[PBEsol] Mo3WO12 (Cm), +2.4% biaxial strain in the (001) plane (remark: doubtful: two programs disagree under PBEsol): average in-plane normal stress (+ tensile, − compressive) = 1.958 GPa
[optB88-vdW] Li2PdGa (F-43m): mean atomic volume = 14 A^3/atom